DFT results

monoclinic HfO2 [P21/c], Ca on Hf's site next to N on O's site, charge +2, spin 1/2, on the O site with 3 Hf at a mean 2.08 Å, about C1 symmetry, nucleus: Hf with 7 O at 2.05 to 2.22 Å and 1 N at 2.60 Å, 2.6 Å from the atom with the most spin | r²SCAN on HSE06 geometries (remark: the isotropic part lacks core polarization) | isotropic hyperfine coupling constant of ¹⁷⁷Hf -2.22 MHz | axial part (A∥ − A_iso)/2 of the ¹⁷⁷Hf hyperfine tensor 1.88 MHz